[PBE+U] Mn2BiScO6 (R3): ΔHf = -2.4 eV per atom
[DFT-PBE] beta-quartz SiO2 (remark: doubtful: it includes the strain energy of another functional's geometry): ΔHf = -2.8 eV per atom [expt.: SiO2 (alpha quartz, P3121): formation enthalpy = -910.94 kJ/mol, or -3.1471 eV/atom]
[DFT-PBE] ordered Cd0.2Zn0.8O (Cm) (remark: doubtful: it includes the strain energy of another functional's geometry): ΔHf = -1.4 eV per atom
[DFT-PBE] PbSiGe2 (P3m1) (remark: doubtful: it includes the strain energy of another functional's geometry): ΔHf = 0.3 eV per atom
[SCAN] SnSSe (P-3m1) (remark: doubtful: it includes the strain energy of another functional's geometry): ΔHf = -0.4 eV per atom
[PBE+U] Mn4Cr3CaO12 (Im-3): ΔHf = -2.1 eV per atom
[r2SCAN+rVV10] ordered AlP0.4As0.6 (R3m) (remark: doubtful: it includes the strain energy of another functional's geometry): ΔHf = -0.6 eV per atom
[DFT-PBEsol] ordered Si0.5Ge0.5 (P-6m2): ΔHf = 0.0 eV per atom
[DFT-r2SCAN] orthorhombic TiBaO3: ΔHf = -3.4 eV per atom [expt.: TiBaO3 (P4mm): formation enthalpy = -1659.8 kJ/mol (298 K)]
[DFT-PBEsol] RuTi2TaO8 (Pmmm): ΔHf = -2.5 eV per atom
[DFT-PBE] CuMg4O5 (I4/mmm): ΔHf = -2.3 eV per atom
[MACE-MPA-0 (machine-learned potential)] Ir3LuB2 (P6/mmm): ΔHf = -0.7 eV per atom
[rev-vdW-DF2] SnCd6Se7 (I4/mmm) (remark: doubtful: it includes the strain energy of another functional's geometry): ΔHf = -0.5 eV per atom
[DFT (LDA)] MoN (I4/mmm) (remark: doubtful: it includes the strain energy of another functional's geometry): ΔHf = -0.5 eV per atom [expt.: MoN (phase not stated): formation enthalpy = -70 kJ/mol]
[WC] Si2SnGeO8 (Cmm2): ΔHf = -2.2 eV per atom
[SevenNet-l3i5 (machine-learned potential)] In4HfZrSi2O14 (Cm): ΔHf = -2.4 eV per atom
[SevenNet-l3i5 (machine-learned potential)] Pb3ZrTi2O9 (P-3m1): ΔHf = -2.3 eV per atom
[r2SCAN+D3(BJ)-ATM] ordered Hf0.5Zr0.5O2 (Cmmm): ΔHf = -3.7 eV per atom
[PET-OMat-S+D3(BJ) (machine-learned potential)] PI3 (R-3): ΔHf = -0.4 eV per atom [expt.: PI3 (P63): formation enthalpy = -10.9 kcal/mol (298 K, relative to white phosphorus)]
[DFT-PBEsol] Pt3FeCo4 (I4/mmm): ΔHf = -0.1 eV per atom
[DFT-PBE] ordered Sn0.125Si0.875C (R3m) (remark: doubtful: it includes the strain energy of another functional's geometry): ΔHf = 0.0 eV per atom
[DFT-PBE] Al3PBiSb (P3m1): ΔHf = -0.1 eV per atom
[DFT-PBEsol] ordered Mg0.75Zn0.25O (Pm-3m): ΔHf = -2.4 eV per atom
[PET-OMat-S (machine-learned potential)] PtVSi (F-43m): ΔHf = -0.4 eV per atom
[DFT-PBEsol] Al2In3NSb4 (R3m): ΔHf = 0.1 eV per atom
[DFT-PBEsol] ordered HgSe0.5Te0.5 (P3m1): ΔHf = -0.2 eV per atom
[MACE-MPA-0 (machine-learned potential)] HfTiCN (R3m): ΔHf = -1.4 eV per atom
[vdW-DF2] PbTiSr2O6 (I4/m) (remark: doubtful: it includes the strain energy of another functional's geometry): ΔHf = -2.6 eV per atom
[MACE-MPA-0 (machine-learned potential)] CoCuAl (I4mm): ΔHf = -0.2 eV per atom
[DFT-PBE] In2NP (P3m1): ΔHf = 0.1 eV per atom
[DFT-PBE] ordered Zr0.5Ti0.5O2 (Pmmn) (remark: doubtful: it includes the strain energy of another functional's geometry): ΔHf = -3.1 eV per atom [expt.: ZrTiO4 (Pbcn): formation enthalpy = -2024.1 kJ/mol, or -3.4964 eV/atom (298 K)]
[PET-MAD-S 1.6 (machine-learned potential)] In3P2As (Imm2): ΔHf = -0.4 eV per atom